Computed values

Crystal	Case	Theory	Remark	Result
a-HfO2 (6.7 OH/nm²)	reaction O-[C3H9Si]* + GaCl3 → O-GaCl2* + [C3H9Si]Cl at a full inhibitor layer of (dimethylamino)trimethylsilane (bound by SiMe3(NMe2) + H* → SiC3H9* + C2H7N; 2.5 per nm²), cell footprint 1.19 nm², gas pressure set to 10 Pa	transition-state theory on rev-vdW-DF2//r2SCAN+rVV10	not checked against measurements; one patch of a glass that a learned potential made; with estimated vibrations	log10[k(250 °C)/s⁻¹] for the adsorbed precursor state reacting -4.6
a-SiO2 (4.1 OH/nm²)	reaction C10H23OSi* + H* → C10H24OSi at a full inhibitor layer of (dimethylamino)dimethyl(octyl)silane (bound by SiMe2(nOct)(NMe2) + H* → SiC10H23* + C2H7N; 2.8 per nm²), supercell area of 1.45 nm²	transition-state theory on HSE06-D3(BJ)//r2SCAN+rVV10	r2SCAN+rVV10 missed its lab check on layers' densities and losses; a higher saddle may lie on the way; an unconfirmed saddle; one patch of a glass that a learned potential made; the slab has a lower form; with estimated vibrations	forward activation energy from the Arrhenius equation at 250 °C 1.85 eV; log10 of the forward reaction rate constant in s⁻¹, T = 250 °C -4.3; log10 of the back-reaction rate constant in s⁻¹ at 250 °C 12.6
O-precovered W(110) (θ = 0.5 ML, threefold hollows, 2×1 structure)	reaction MoOCl4 → MoCl2* + O* + Cl* + Cl* (in which further bonds part too), supercell area of 1.13 nm²	rev-vdW-DF2//r2SCAN+rVV10	not checked against measurements	ΔE, separated reactants → adsorbed products -4.45 eV
bare TiN(100)	tricarbonyl(trimethylenemethane)ruthenium adsorbed on a full inhibitor layer of methanesulfonic acid (bound by MeSO3H → CH3SO3* + ½ H2; 5.6 per nm²), 1.78 nm² cell, gas at 10 Pa	transition-state theory on r2SCAN+rVV10	not checked against measurements; its electronic state is in doubt; with estimated vibrations	log10 of the fractional coverage of physisorbed or chemisorbed intact molecules in equilibrium with the gas at 250 °C, not counting reactions -10.6